Calculations on Li on C's site in 3C-SiC [F-43m] (charge +3, Li relaxed off the site, like an interstitial beside a vacancy, no free-carrier scattering, 1e20 defects/cm³) with HSE06 (partly with r2SCAN force constants) + T-matrix and Boltzmann transport (remark: the same calculation in r2SCAN missed its lab check on dopants that give free carriers; from a small supercell, whose images affect the defect strongly) yield an avg. phonon-defect scattering rate (ΔM only, f = 2 THz) of 0.0021 ns⁻¹, an avg. phonon-defect scattering rate (ΔM only, f = 3 THz) of 0.011 ns⁻¹, an avg. phonon-defect scattering rate (ΔM only, f = 4 THz) of 0.035 ns⁻¹, an avg. phonon-defect scattering rate (ΔM only, f = 6 THz) of 0.19 ns⁻¹, an avg. phonon-defect scattering rate (ΔM only, f = 8 THz) of 0.78 ns⁻¹ and an avg. phonon-defect scattering rate (ΔM only, f = 12 THz) of 1.5 ns⁻¹.
Calculations on an Y atom occupying a Ga lattice site in alpha-gallium oxide [R-3c] (1 × 10²⁰ neutral defects per cubic centimeter) with HSE06 (partly with r2SCAN force constants) + T-matrix and Boltzmann transport (remark: the same calculation in r2SCAN missed its lab check) yield an avg. phonon-defect scattering rate (ΔM only, f = 1.5 THz) of 0.021 ns⁻¹, an avg. phonon-defect scattering rate (ΔM only, f = 2 THz) of 0.078 ns⁻¹, an avg. phonon-defect scattering rate (ΔM only, f = 3 THz) of 0.73 ns⁻¹, an avg. phonon-defect scattering rate (ΔM only, f = 4 THz) of 5.2 ns⁻¹, an avg. phonon-defect scattering rate (ΔM only, f = 6 THz) of 5.6 ns⁻¹ and an avg. phonon-defect scattering rate (ΔM only, f = 8 THz) of 6.5 ns⁻¹.
With PBEsol (partly with r2SCAN force constants) + T-matrix and Boltzmann transport, we obtain for a Li atom occupying a Zn lattice site in zincite (zinc oxide) (defects of charge -1 at 1 × 10²⁰ cm⁻³, no scattering by free electrons or holes) (remark: the same calculation in r2SCAN missed its lab check on dopants that give free carriers) an avg. phonon-defect scattering rate (ΔM only, f = 1.5 THz) of 0.62 ns⁻¹, an avg. phonon-defect scattering rate (ΔM only, f = 2 THz) of 1.8 ns⁻¹, an avg. phonon-defect scattering rate (ΔM only, f = 3 THz) of 13 ns⁻¹ and an avg. phonon-defect scattering rate (ΔM only, f = 4 THz) of 36 ns⁻¹.
Calculations on Mo on Si's site in diamond cubic Si [Fd-3m] (neutral, 2 unpaired electrons, 1e20 defects/cm³) with PBEsol (partly with r2SCAN force constants) + T-matrix and Boltzmann transport (remark: the same calculation in r2SCAN missed its lab check; leaves out scattering by the defect's spin or reorientation; from a small supercell, whose images affect the defect strongly) yield an avg. phonon-defect scattering rate (ΔM only, f = 1 THz) of 0.22 ns⁻¹, an avg. phonon-defect scattering rate (ΔM only, f = 1.5 THz) of 1.5 ns⁻¹, an avg. phonon-defect scattering rate (ΔM only, f = 2 THz) of 8.4 ns⁻¹, an avg. phonon-defect scattering rate (ΔM only, f = 3 THz) of 160 ns⁻¹, an avg. phonon-defect scattering rate (ΔM only, f = 4 THz) of 54 ns⁻¹ and an avg. phonon-defect scattering rate (ΔM only, f = 6 THz) of 43 ns⁻¹.
With PBEsol (partly with r2SCAN force constants) + T-matrix and Boltzmann transport, we obtain for a vanadium atom occupying a Si lattice site in β-silicon nitride [P6₃/m] (defect charge -1, spin moment 2 μ_B, concentration 1·10²⁰ cm⁻³, neglecting scattering by free electrons and holes) (remark: the same calculation in r2SCAN missed its lab check on dopants that give free carriers; leaves out scattering by the defect's spin or reorientation; this method makes the pure crystal's conductivity far too high) an avg. phonon-defect scattering rate (ΔM only, f = 2 THz) of 0.11 ns⁻¹, an avg. phonon-defect scattering rate (ΔM only, f = 3 THz) of 0.76 ns⁻¹, an avg. phonon-defect scattering rate (ΔM only, f = 4 THz) of 2.1 ns⁻¹, an avg. phonon-defect scattering rate (ΔM only, f = 6 THz) of 20 ns⁻¹, an avg. phonon-defect scattering rate (ΔM only, f = 8 THz) of 29 ns⁻¹ and an avg. phonon-defect scattering rate (ΔM only, f = 12 THz) of 27 ns⁻¹.
Calculations on In on Al's site in wurtzite AlN [P63mc] (neutral, 1e20 defects/cm³) with r2SCAN + T-matrix and Boltzmann transport (remark: this method missed its lab check) yield an avg. phonon-defect scattering rate (ΔM only, f = 2 THz) of 1.7 ns⁻¹, an avg. phonon-defect scattering rate (ΔM only, f = 3 THz) of 15 ns⁻¹, an avg. phonon-defect scattering rate (ΔM only, f = 4 THz) of 130 ns⁻¹, an avg. phonon-defect scattering rate (ΔM only, f = 6 THz) of 150 ns⁻¹, an avg. phonon-defect scattering rate (ΔM only, f = 8 THz) of 59 ns⁻¹ and an avg. phonon-defect scattering rate (ΔM only, f = 12 THz) of 68 ns⁻¹.
Calculations on Pb on Al's site in α-Al2O3 [R-3c] (charge +1, no free-carrier scattering, 1e20 defects/cm³) with r2SCAN + T-matrix and Boltzmann transport (remark: this method missed its lab check on dopants that give free carriers) yield an avg. phonon-defect scattering rate (ΔM only, f = 2 THz) of 6.1 ns⁻¹, an avg. phonon-defect scattering rate (ΔM only, f = 3 THz) of 130 ns⁻¹, an avg. phonon-defect scattering rate (ΔM only, f = 4 THz) of 530 ns⁻¹, an avg. phonon-defect scattering rate (ΔM only, f = 6 THz) of 78 ns⁻¹, an avg. phonon-defect scattering rate (ΔM only, f = 8 THz) of 69 ns⁻¹ and an avg. phonon-defect scattering rate (ΔM only, f = 12 THz) of 43 ns⁻¹.